First-principles data

[r2SCAN+rVV10] Si0.5Ge0.5(001)-(2×1) with all other surface sites capped by H, gain peak (mostly the symmetric Ge-H stretch of GeH3 bonded to Si) in the infrared difference spectrum (after less before, reacting groups only, field normal to the surface, 20 cm-1 line width) of the step Ge2H6(g) → GeH3* + GeH3* (at the two atoms of one dimer (bare Si and bare Si)), cell area 2.5 nm² (remark: not checked against measurements; the product may have lower forms): infrared intensity gained (per cell, as that of one line of the same height) = 55 km/mol
[r2SCAN+rVV10] zinc-blende ZnS(110), with one H2S for each top Zn, a third of them split into SH and H, gain peak (mostly the S-H stretch of hydrogen-bonded SH2 bonded to Zn; the lower in wavenumber of 2 such) in the infrared difference spectrum (after less before, reacting groups only, field normal to the surface, 20 cm-1 line width) of the step S-H* + MoO2Cl2 → S-MoO2Cl* + HCl, 1.2 nm² cell (remark: not checked against measurements; the product may have lower forms): infrared intensity gained (per cell, as that of one line of the same height) = 21 km/mol
[r2SCAN+rVV10] amorphous SiO2 with 4.1 OH per nm², gain peak (mostly the wag of CH2 bonded to C and Si) in the infrared difference spectrum (after less before, reacting groups only, field normal to the surface, 20 cm-1 line width) of the step O-H* + O-Si(nPr)Cl2* → (O)2Si(nPr)Cl* + HCl (earlier: Si(nPr)Cl3 binds at O-H and loses Cl as HCl), 1.5 nm² cell (remark: not checked against measurements; one small patch, and a learned potential made the glass; the product may have lower forms): infrared intensity gained (per cell, as that of one line of the same height) = 8.9 km/mol
[r2SCAN+rVV10] β-Si3N4(0001) with 6.0 NH2/nm² and 6.0 NH/nm², gain peak (mostly the antisymmetric N-H stretch of weakly hydrogen-bonded NH2 bonded to Si) in the infrared difference spectrum (after less before, reacting groups only, field normal to the surface, 20 cm-1 line width) of the step N-H* + Ru(EtCp)(dmpd) → N-Ru(EtCp)* + Hdmpd (dmpd = 2,4-dimethylpentadienyl), cell area 1.5 nm² (remark: not checked against measurements; the product may have lower forms): infrared intensity gained (per cell, as that of one line of the same height) = 7.3 km/mol
[r2SCAN+rVV10] clean 2×1-reconstructed Si0.75Ge0.25(001) surface, gain peak (mostly the Si-H stretch of SiH bonded to Ge and two Si) in the infrared difference spectrum (after less before, reacting groups only, field normal to the surface, 20 cm-1 line width) of the step SiH2Cl2(g) → SiHCl2* + H* (at the two atoms of one dimer (bare Si and bare Si)), cell area 2.4 nm² (remark: not checked against measurements; the product may have lower forms): infrared intensity gained (per cell, as that of one line of the same height) = 9.7 km/mol
[r2SCAN+rVV10] Ge(100)-(2×1)-H phase with all dimers doubly occupied as H–Ge–Ge–H, gain peak (mostly the rock of CH3 bonded to N; the 2nd highest in wavenumber of 3 such) in the infrared difference spectrum (after less before, reacting groups only, field normal to the surface, 20 cm-1 line width) of the step Ge-H* + Hf(NMe2)4 → Ge-Hf(NMe2)3* + HNMe2, cell area 1.3 nm² (remark: not checked against measurements; the product may have lower forms): infrared intensity gained (per cell, as that of one line of the same height) = 5.2 km/mol
[r2SCAN+rVV10] (0001)-oriented α-Al2O3 with a hydroxylated surface (15.3 bridging OH sites/nm²), gain peak (mostly the C-C stretch of CH bonded to two C) in the infrared difference spectrum (after less before, reacting groups only, field normal to the surface, 20 cm-1 line width) of the step O-H* + SiPh(OMe)3 → O-SiPh(OMe)2* + MeOH, cell area 1.4 nm² (remark: not checked against measurements; the product may have lower forms): infrared intensity gained (per cell, as that of one line of the same height) = 7.2 km/mol
[r2SCAN+rVV10] hydroxylated (-111) surface of monoclinic HfO2 with 2.3 terminal OH/nm² and 2.3 bridging OH/nm², gain peak (mostly the wag of CH2 bonded to C and Si) in the infrared difference spectrum (after less before, reacting groups only, field normal to the surface, 20 cm-1 line width) of the step O-H* + Si(nPr)Cl3 → O-Si(nPr)Cl2* + HCl, cell area 1.3 nm² (remark: not checked against measurements; the product may have lower forms): infrared intensity gained (per cell, as that of one line of the same height) = 1.0 km/mol